Calculated properties

Task: estimate the r2SCAN+rVV10 result for the reaction N-H* + RuO4 → N-RuO3(OH)* (with one of the surface's N pulled off it and onto the Ru in the product's settled form) on monoclinic HfO2(001) after amination to coverages of 3.8 nm⁻² bridging NH2 and 3.8 nm⁻² bridging OH (in-plane cell area 1.06 nm²) (remark: the slab has a lower form).
Answer: H-O distance at the transition state (a bond that the reaction forms) 1.13 Å, Ru-N distance at the transition state (a bond that the reaction forms) 2.12 Å, N-H distance at the transition state (a bond that the reaction breaks) 1.37 Å, lower bound on the transition state's imaginary frequency 1751 cm-1 and zero-point correction to the transition-state energy (relative to the separated reactants) -0.17 eV

Q: What does rev-vdW-DF2//r2SCAN+rVV10 give for the reaction [C4H9S]* + Ru(EtCp)2 → EtCp* + [C4H9S]Ru(EtCp) (Ru(EtCp)2 = bis(ethylcyclopentadienyl)ruthenium) at a full inhibitor layer of butanethiol (bound by BuSH → C4H9S* + ½ H2; 6.5 per nm²) on bare (110) face of NiAl (in-plane cell area 0.92 nm²) (remark: not checked against measurements; a surface atom is drawn up, over an unknown barrier; an inhibitor lifts off the surface, over an unknown barrier; from a constrained structure, not a true saddle)?
A: The transition-state energy (relative to the separated reactants) is 4.04 eV.

Q: What does transition-state theory on r2SCAN+rVV10 give for the reaction Ru(tmm)(CO)3 → Ru(tmm)(CO)2* + CO* (Ru(tmm)(CO)3 = tricarbonyl(trimethylenemethane)ruthenium) at a full inhibitor layer of phenylphosphonic acid (bound by PhPO3H2 → PC6H6O3* + ½ H2; 1.9 per nm²), less one molecule per cell, on bare Ru(0001) (1.57 nm² cell, gas at 10 Pa) (remark: not checked against measurements; from a constrained structure, not a true saddle; no saddle was found; the product can fall back, so it assumes a further step that takes 1 s; with estimated vibrations)?
A: The log10 of the net rate per site in s⁻¹, ignoring competing reactions (150 °C) is 1.3, the log10 of the net rate per site in s⁻¹, ignoring competing reactions (250 °C) is 1.0 and the log10 of the net rate per site in s⁻¹, ignoring competing reactions (350 °C) is 0.9.

Q: What does HSE06-D3(BJ)//r2SCAN+rVV10 give for the reaction Hf(NEtMe)4 → Hf(NEtMe)3* + NEtMe* (opening one of the surface's Si-Si bonds; Hf(NEtMe)4 = tetrakis(ethylmethylamido)hafnium) on Si(100)-(2×1), with one Cl on each dimer atom (1.18 nm² cell) (remark: not checked against measurements)?
A: The reaction energy (from the separated reactants to the adsorbed products) is 1.33 eV.

Q: What does transition-state theory on ωB97M-V//r2SCAN+rVV10 give for the reaction O-H* + AlHMe2 → O-AlMe2* + H2 (AlHMe2 = hydridodimethylaluminium) at a full inhibitor layer of (dimethylamino)trimethylsilane (bound by SiMe3(NMe2) + H* → SiC3H9* + C2H7N; 0.7 per nm²) on methylated amorphous SiO2 (a model of SiOCH), with 2.8 Si-CH3 and 1.4 OH per nm² (1.45 nm² cell, gas at 10 Pa) (remark: not checked against measurements; one patch of a glass that a learned potential made; the slab may have a lower form; with estimated vibrations)?
A: The Arrhenius activation energy of the reaction from the adsorbed state (250 °C) is 1.35 eV, the log10 of the rate constant of the reaction from the adsorbed state in s⁻¹ (250 °C) is 0.2, the log10 of the reverse rate constant in s⁻¹ (250 °C) is -5.3 and the log10 of the reaction probability per collision (250 °C) is -10.5.

Q: What does transition-state theory on r2SCAN+rVV10 give for the reaction C4H9S* + H2 → BuSH + H* at a full inhibitor layer of butanethiol (bound by BuSH → C4H9S* + ½ H2; 6.1 per nm²) on bare Co(0001) surface (10 Pa gas pressure, 1.47 nm² cell) (remark: this method missed its lab check on layers' densities and losses)?
A: The Arrhenius activation energy of desorption of the gaseous product (250 °C) is 1.11 eV, the log10 of the prefactor of desorption of the gaseous product in s⁻¹ (250 °C) is 18.7 and the log10 of the rate constant of desorption of the gaseous product in s⁻¹ (250 °C) is 8.0.

Q: What does transition-state theory on optB88-vdW//r2SCAN+rVV10 give for the reaction C2H2N3* + H2O → triazole + OH* at a full inhibitor layer of 1,2,4-triazole (bound by triazole → C2H2N3* + ½ H2; 5.4 per nm²) on bare Cu(111) (1.48 nm² cell, gas at 10 Pa) (remark: r2SCAN+rVV10 missed its lab check on layers' densities and losses; an upper limit; from a constrained structure, not a true saddle; includes a rearrangement of the surface; other bonds change too; the loss may only thin the layer; with estimated vibrations)?
A: The log10 of the net rate per site in s⁻¹, ignoring competing reactions (150 °C) is 0.3, the log10 of the net rate per site in s⁻¹, ignoring competing reactions (250 °C) is 1.4, the log10 of the net rate per site in s⁻¹, ignoring competing reactions (350 °C) is 2.0 and the log10 of the net rate per site in s⁻¹, ignoring competing reactions (450 °C) is 2.3.

Q: What does transition-state theory on rev-vdW-DF2//r2SCAN+rVV10 give for the reaction SiMe2(NMe2)2 → SiMe2(NMe2)* + NMe2* (with one of the surface's OH pulled off it and onto the Si in the product's settled form, so that the unit has no bond to the surface; SiMe2(NMe2)2 = bis(dimethylamino)dimethylsilane) on amorphous Al2O3 film surface with an areal OH density of 7.2/nm² (10 Pa gas pressure, 1.11 nm² cell) (remark: this method missed its lab check on sticking probabilities; a product has no bond to the surface, and might desorb; one patch of a glass that a learned potential made; other bonds change too; the product can fall back, so it assumes a further step that takes 1 s; the saddle covers only part of the step; the slab has a lower form; with estimated vibrations)?
A: The log10 of the net rate per site in s⁻¹, ignoring competing reactions (150 °C) is -11.9, the log10 of the net rate per site in s⁻¹, ignoring competing reactions (250 °C) is -10.6, the log10 of the net rate per site in s⁻¹, ignoring competing reactions (350 °C) is -9.8 and the log10 of the net rate per site in s⁻¹, ignoring competing reactions (450 °C) is -9.8.